PET-MAD-S 1.6 (machine-learned potential) gives hexagonal RbLuTe2 in P6_3/mmc a ΔHf of -1.59 eV per atom.
LDA predicts that tetragonal Ag2IrNiCu2Al2 in P-4m2 has an electronic DOS in a window of about ±0.2 eV centered on the Fermi energy of 0.360 states/eV per atom.
r2SCAN+D3(BJ) gives rhombohedral BiAlO3 in R-3 a calculated minimum direct band gap of 3.751 eV.
HSE06 predicts that trigonal Al3PN2 in P3m1 has an electronic DOS in a window of about ±0.2 eV centered on the Fermi energy of 0.042 states/eV per atom.
AM05 gives rhombohedral InAl4Sb4As in R3m a ΔHf of -0.13 eV per atom.
r2SCAN gives tetragonal MgIn2Se4 in P-42m an elastic stiffness constant C33 of 44.47 GPa, an elastic stiffness constant C44 of 23.75 GPa, a Poisson's ratio (Voigt–Reuss–Hill average) of 0.284, a vL (polycrystal) of 3.515 km s⁻¹, an aggregate shear-wave velocity VS of 1.930 km s⁻¹ and a ΘD (elastic) of 209.3 K.
SevenNet-0 (machine-learned potential) predicts that monoclinic K2Ag2ThS4 in C2/m (uniaxially strained by -1.6% along [100]) (remark: without LO-TO splitting) has a highest optical phonon frequency at Γ of 272 cm-1.
r2SCAN predicts that monoclinic MgSbS2I in C2/m has a ΔHf of -0.92 eV per atom.
PET-MAD-S 1.6 (machine-learned potential) gives orthorhombic PdPt3Ag4 in C222 a ΔHf of 0.04 eV per atom.
EAM (force field) predicts that tetragonal Mg5Ni in P4/mmm (remark: doubtful: it relaxed to a cell whose proportions differ from the given one's by over 8%) has a lowest zone-centre optic mode frequency (negative when imaginary) of 78.93 cm-1.
LDA predicts that tetragonal Ta2NbAu in P4/mmm has a calculated band gap of 0.00 eV.
r2SCAN gives cubic LaYInAl in F-43m a volumetric mass density of 5.630 g/cc, a mean NN distance of 3.284 Å, a unit-cell edge length a of 7.583 Å and a ⟨dNN⟩ (Al site, 8-fold coordination) of 3.284 Å.